{"compound": "GeSi11C2", "space_group": "R3m", "method": "r²SCAN", "wavenumber of the lowest-lying optical phonon at the Brillouin zone centre (negative if imaginary) [cm-1]": 63.69}
{"compound": "CaAl2Te4", "space_group": "P4/nbm", "method": "PBEsol", "wavenumber of the lowest-lying optical phonon at the Brillouin zone centre (negative if imaginary) [cm-1]": 50.51}